Calculated properties

TiAgPt2 (P-6m2) was studied in PET-OMat-S (machine-learned potential), where its bulk modulus B0 equals 139 GPa.
Al (Fm-3m) (at 12 GPa) was studied in LDA, where its bulk modulus B0 equals 135 GPa. When Al (Fm-3m) at ambient pressure is measured, the bulk modulus is 75 GPa (293 K).